Simulation summary

Task: estimate the PBEsol on r2SCAN geometries result for an extra Cu atom in amorphous SiOₓ with x = 1.75 (mean over cells' lowest sites) (remark: not checked against measurements; the glass is a bond-switching model; charge or spin leaves the guest in some cells; inside a band).
Answer: transition level above valence band (+2/+1) -0.83 eV

Q: What does r²SCAN give for W on Zr's site in monoclinic ZrO2 in P21/c (net spin 2 μB at charge 0 and 3 μB at charge -1) (remark: this method missed its lab check)?
A: The transition level above valence band (0/-1) is 4.14 eV and the transition level below conduction band (0/-1) is 0.01 eV.